DFT results

LaYAgCu (space group P4mm), (110) surface, 7.5 Å film / SevenNet-l3i5 (machine-learned potential) / surface energy per unit area: 0.60 J m⁻²
rhombohedral CdMgSeTe(11-20) surface (space group R3m, rhombohedral), thickness t = 8.8 Å / HSE / surface energy per unit area: 0.29 J m⁻²